Computed values

compound, space group, functional, volume [Å³/atom]
C16H11F3N2O3, P-1, r2SCAN+rVV10, 9.7
PrBC, P2₁2₁2₁, r²SCAN, 15.1
Cs₃HoNb₂O₈, P3̄m1, r²SCAN, 20.4
VPd3Au2, C2/m, r²SCAN, 15.7